Calculated properties

bare Si(111), with adatoms and rest atoms (2×2), surface Si atom (bonded to 4 Si, and to N of the adsorbate; 0.1 Å above the adsorbate-free surface's top heavy atom) beside intact adsorbed SiMe3(NMe2), coverage 0.65 per nm²
functional: r2SCAN+rVV10
remark: the real surface's full reconstruction is left out
shortest bond length Si-Si: 2.43 Å
longest bond length Si-Si: 2.52 Å
bond length Si-N (to the adsorbate): 1.96 Å

amorphous Nb₂O₅ network, reaction Nb-O + H2 → Nb-H + H-O of one molecule with one Nb-O bond, pre-reactive complex, one site selected for low E_TS: d(Nb–O) = 3.99 Å, CN(attacked Nb) = 6 O, CN(leaving O) = 2 Nb, angles to the bond 55° and 167°
functional: r2SCAN+rVV10
remark: a learned potential made the glass; other bonds change too
distance from the attacked Nb to the leaving O: 3.96 Å
distance from the attacked Nb to the molecule's attacking H: 2.21 Å
distance from the molecule's attacking H to the transferred H: 0.76 Å
distance from the leaving O to the transferred H: 2.78 Å

cobalt interstitial in amorphous Al₃O₃N, averaged over the lowest-energy site in each cell
functional: DD-PBE0 on r2SCAN geometries
remark: not checked against measurements; a learned potential made the glass
transition level above valence band (+3/+2): 1.31 eV
transition level above valence band (+2/+1): 2.89 eV
transition level above valence band (+1/0): 4.74 eV
transition level above valence band (0/-1): 4.86 eV

ZnO, (Vac_{O} + Vac_{Zn}) complex, spin magnetic moments of 1 and 0 μB in charge states +1 and 0, respectively
functional: HSE06 + one-dimensional multiphonon theory
remark: near or past the s-wave limit, so it only shows fast capture; such values missed their lab check badly, and real capture can be far faster
direct multiphonon capture cross-section at 300 K (hole capture at charge 0): 8e-14 cm²
direct multiphonon capture cross-section at 150 K (hole capture at charge 0): 1.3e-13 cm²
direct multiphonon capture cross-section at 450 K (hole capture at charge 0): 5.8e-14 cm²
direct multiphonon capture coefficient at 300 K (hole capture at charge 0): 7.1e-07 cm³/s
activation energy of the capture cross-section near 300 K (hole capture at charge 0): -0.02 eV

pristine Pd(111), O atom (bonded to H and C, and to Pd of the surface) of intact adsorbed MeOH, at a coverage of 0.95/nm²
functional: PBEsol ΔSCF on r2SCAN+rVV10 geometries
remark: not checked against measurements
core-level O 1s binding-energy shift (relative to O bonded to H and C in gaseous MeOH, after adding the adsorbate-free surface's work function): -1.23 eV

GaAs, (Sn_{Ga} + Hᵢ) complex, charge +1, spin 1/2, about C3v symmetry, nucleus: As with 1 H at 1.56 Å, 3 Ga at 2.48 Å and 1 Sn at 2.95 Å, 2.95 Å from the atom with the most spin
functional: HSE06
remark: this charge is never the stable one; the isotropic part lacks core polarization; in a test radical the isotropic part was over 25% off the all-electron value
principal ⁷⁵As hyperfine value (smallest in size): 387 MHz
principal ⁷⁵As hyperfine value (middle in size): 438 MHz
principal ⁷⁵As hyperfine value (largest in size): 438 MHz

C (Fd-3m), S on C's site next to interstitial C, charge +2
functional: r²SCAN
remark: such values missed their lab check; one k-point can split like atoms by about 0.3 eV
initial-state C 1s binding-energy shift from the perfect crystal (one atom 2.6 Å from the defect's centre): 1.53 eV
initial-state C 1s binding-energy shift from the perfect crystal (one atom 2.9 Å from the defect's centre, the lower in value of 2 sorts there): 1.45 eV
initial-state C 1s binding-energy shift from the perfect crystal (one atom 2.9 Å from the defect's centre, the higher in value of 2 sorts there): 1.88 eV
initial-state C 1s binding-energy shift from the perfect crystal (one atom 3.1 Å from the defect's centre): 1.81 eV

4H-SiC(0001̄) surface with every top C atom bearing one H, once 6.1 HF/nm² have been adsorbed, removal of one surface atom as CF4(g), cell area 0.98 nm²
functional: rev-vdW-DF2//r2SCAN+rVV10
remark: not checked against measurements; a rebuilt layer, which a real surface needn't reach; an upper bound; on the hexagonally stacked one of this polytype's two terraces
removal energy (at the easiest site found, with any ligands taken from the surface): 9.60 eV

dried a-SiO₂ with strained, exposed Si atoms and 1.4 free OH groups per nm², O atom (bonded to C and Si, and to Si of the surface) of intact adsorbed Si(OEt)4, at a coverage of 0.69/nm²
functional: r2SCAN on r2SCAN+rVV10 geometries
remark: one small patch, and a learned potential made the glass; the surface is metastable, as it has a lower form; at best metastable, as a reacted form is lower
Bader charge of O (ground state): -1.43 e
Bader charge of O (with the core hole, counting its charge): -0.84 e
adsorbate's gain of Bader electrons with the core hole (which overstates the charge transfer): 0.12

monoclinic HfO2 (P21/c), C on O's site next to Nb on Hf's site, charge 0, spin 1/2, on the O site with 4 Hf at a mean 2.20 Å, about C1 symmetry, nucleus: Nb with 6 O at 1.95 to 2.30 Å and 1 C at 2.00 Å, part of the defect, 2.0 Å from the atom with the most spin
functional: DD-PBE0 on HSE06 geometries
remark: this charge is never the stable one
net spin on the atom (in its Voronoi cell): -0.013 electrons

clean In₀.₅Ga₀.₅As(110) surface, etch step *AsH + HF(g) → F (on 1 Ga) + *AsH-H (HF splitting its H-F bond; once the site has reacted with 1 HF), in-plane cell area of 1.46 nm²
functional: RPBE//r2SCAN+rVV10
remark: not checked against measurements; a lower path may exist; the alloy is an ordered stand-in
activation barrier (from the adsorbed state): 1.26 eV
transition-state energy (relative to the separated reactants): 0.67 eV
reverse barrier: 0.22 eV

amorphous indium gallium zinc oxide with an atomic ratio of In:Ga:Zn = 1:3:6, Zn atom (neighbours O at 1.89, 1.96, 1.97 and 2.10 Å; nearest metal Zn at 2.88 Å), quenched sample no. 8, free of defects
functional: HSE06 ΔSCF on r2SCAN geometries
remark: not checked against measurements; a learned potential made the glass
core-level Zn 2p binding-energy shift (relative to its element's mean in the defect-free film): -0.53 eV

gaseous V(O)H2, name: dihydridooxovanadium
functional: binary-encounter-Bethe (BEB) theory on Hartree-Fock orbitals with an ωB97M-V threshold
remark: not checked against measurements; its ionization threshold is unsure
electron-impact ionization rate coefficient (Maxwellian electrons, kT = 2 eV): 1.2e-16 m³/s
electron-impact ionization rate coefficient (Maxwellian electrons, kT = 3 eV): 1.1e-15 m³/s
electron-impact ionization rate coefficient (Maxwellian electrons, kT = 5 eV): 7.5e-15 m³/s
electron-impact ionization rate coefficient (Maxwellian electrons, kT = 10 eV): 4e-14 m³/s

bare (0001)-oriented β-Si₃N₄ surface, Si atom (in Cl4Si2; bonded to 3 Cl and Si, and to N of the surface) of reacted Si2Cl6 (split into Cl4Si2 (on N and Si) and 2 × Cl (on Si)), at a coverage of 0.67/nm²
functional: PBEsol ΔSCF on r2SCAN+rVV10 geometries
remark: not checked against measurements; the surface is metastable, as it has a lower form; other products may be lower
core-level Si 2p3/2 binding-energy shift (relative to Si bonded to 3 Cl and Si in gaseous Si2Cl6): -0.72 eV

a single W adatom on Cu(111) with a quarter monolayer of I
functional: r2SCAN+rVV10
remark: functionals disagree on its spin; the added element's arrangement is assumed
distance to the nearest Cu atom (at the easiest hop's saddle): 2.32 Å
height above the clean surface's outermost atom (at the easiest hop's saddle): -0.25 Å
Bader charge (at the easiest hop's saddle): 0.89 e
magnitude of its Hirshfeld spin moment (at the easiest hop's saddle): 1.88 μB

an extra Y atom in amorphous Ni55W45, relaxed from the largest voids, mean over sites
functional: r²SCAN
remark: a learned potential made the glass
Bader charge of Y (at the easiest hop's saddle): 1.50 e
Bader volume of Y (at the easiest hop's saddle): 13.1 Å³
magnetic moment of Y (at the easiest hop's saddle): 0 μB
distance from Y to its nearest atom (at the easiest hop's saddle): 2.52 Å

bixbyite In2O3 (Ia-3), Te on O's site, net spin 1 μB at charge +3 and 0 μB at charge +2, in a metastable form at charge +3
functional: DD-r2SCAN
remark: it has rearranged away from the named sites; one charge is never the lowest (negative U); one vibration describes it poorly; such barriers missed their lab check, and real ones can be far lower
classical capture barrier from the configuration-coordinate curves (electron capture at charge +3): 0.66 eV
Marcus capture barrier (electron capture at charge +3): 0.39 eV

4-atom Ni nanocluster on a single-layer 1T-PtSe₂ nanosheet, lowest-energy isomer identified, without surface reaction
functional: PBEsol
remark: the same calculation in r2SCAN+rVV10 missed its lab check; rests on an intact structure that is metastable against reacting with the surface
binding energy per atom against isolated adatoms (positive if bound): 0.17 eV
energy to detach one atom as an isolated adatom: 0.24 eV
energy per atom relative to the bulk metal: 1.72 eV
binding energy per atom against free atoms (positive if bound): 3.74 eV
energy to split into adsorbed clusters of 2 and 2 atoms: 0.81 eV

gas-phase reaction WH₃F₃ + H₂ → WH₄F₂ + HF
functional: PW6B95-D3(BJ)//ωB97X-D3(BJ)
remark: the same calculation in ωB97M-V missed its lab check on transition metals' reaction enthalpies
reaction enthalpy at 298 K: 110.1 kJ/mol

polar o-ZrO₂ co-doped on the cation sublattice with Si (3.12%) and Ti (3.12%), no applied stress, Zr₃₀SiTiO₆₄ quasirandom supercell (one configuration), homogeneous reversal via polar-spacer layer interchange
functional: HSE06 on r2SCAN+rVV10 geometries
remark: the polar phase is strongly distorted
calculated band gap (at the transition state): 5.0 eV

sulfur-vacancy–chlorine complex near the interface of amorphous-Al₂O₃-capped monolayer MoS₂, defect depth 1.5 Å from interface 1, host monolayer MoS₂
functional: HSE06+D3(BJ)
remark: one site in one model; one charge is only metastable; a broken-symmetry spin state; this method missed its lab check
transition level above valence band of monolayer MoS2 (-1/-2): 2.46 eV

MoOBr₃* → MoBr₃* + O* on the Si-terminated Mo₅Si₃(110) surface
functional: harmonic transition-state theory on rev-vdW-DF2
remark: this method missed its lab check on barriers
log10 of the forward rate constant in s⁻¹ (200 °C): 10.3
log10 of the forward rate constant in s⁻¹ (300 °C): 10.8
log10 of the forward rate constant in s⁻¹ (400 °C): 11.1
log10 of the backward rate constant in s⁻¹ (300 °C, per site at unit coverages): -0.3

Ge(110) surface with all other surface sites capped by H, reaction F* + H* → HF(g) (recombinative desorption) at two bonded surface atoms (Ge-F and Ge-H), surface supercell of 1.36 nm²
functional: r2SCAN+rVV10
zero-point correction to the activation barrier: -0.08 eV
zero-point correction to the reaction energy (to the separated products): -0.01 eV

slab of Si₀.₅Ge₀.₅(100)-(2×1) with one Cl at each end of every surface dimer, one impact of a neutral 25 eV Kr atom, along the normal, straight-in line passing 0.53 Å from Cl (z = +2.0 Å) and 1.22 Å from Ge (z = 0), z from the top, slab at 0 K
functional: PBEsol on r2SCAN geometries
remark: not checked against measurements; one trajectory, not a mean
lasting energy change (of the relaxed slab and whatever left it, at rest, over the untouched slab and the free projectile): 4.56 eV